Calculated properties

Calculations on N_O + H near the interface of amorphous HfO2 on amorphous InGa3Zn2O8 (0.6 Å into the a-InGa3Zn2O8 from interface 1) with r2SCAN (remark: one site in one model; a metastable level in HSE06; the glass itself may hold the carrier; the passivant doesn't stay bonded at the defect; includes a wider rearrangement of the stack; the same calculation in HSE06 missed its lab check) yield a transition level above valence band of amorphous InGa3Zn2O8 (+3/+2) of 1.68 eV.
With HSE06, we obtain for O vacancy with added N near the amorphous Al2O3/amorphous InGa3Zn2O8 interface (1.2 Å into the a-Al2O3 from interface 1) (remark: one site in one model; a metastable level; the passivant doesn't stay bonded at the defect; includes a wider rearrangement of the stack; an unsure charge correction; this method missed its lab check) a transition level above valence band of amorphous InGa3Zn2O8 (+4/+3) of 1.89 eV.